Simulation summary

crystal; symmetry; case; functional; remark; result
full-Heusler AlMn2Ti(110) slab; -; 8.3 Å thin film; PBEsol; doubtful; "DOS within ~0.2 eV of EF 0.945 states/eV per atom; spin polarization near EF -38.99 %; maximum local spin moment 2.459 Bohr magnetons"
H2P2ZrO6; P-3, #147; two-dimensional (2D) nanosheet, 2 monolayers; PET-OMat-S+D3(BJ) (machine-learned potential); -; cleaving energy 0.41 J/m2
LuNaSeS; P2/m, #10; -; PET-OMAD-S (machine-learned potential); -; volume 22.8 Å3/atom
NiHf2Ge2(010) slab; C2/m, #12; 3.9 Å thin film; BLYP; -; calculated E_gap 0.00 eV